Computed values

When KHgAs (space group P63/mmc) is calculated with r²SCAN, the bulk modulus K is 30 GPa. When Cu3TeS3Br (space group R3m) is calculated with HSE, the calculated minimum direct band gap is 2.00 eV. We ran HSE on CsAc2CuSe6 (space group C2/m) and found that its calculated E_g is 1.53 eV. We ran r²SCAN on Na3Nb3O6(BO3)2 (space group Cm) and found that its density is 3.91 g/cm3, its energy relative to the most stable decomposition products is 22 meV/atom and its cohesive energy E_c is 6.14 eV atom⁻¹.